DFT results

Q: What does r2SCAN give for interstitial Na in Na2CaMg(PO4)2 [P21/c]?
A: The interstitial sodium binding energy is -3.39 eV, the voltage on addition of one Na atom is -3.39 V and the change in cell volume induced by one extra sodium atom is 41.0 Å^3.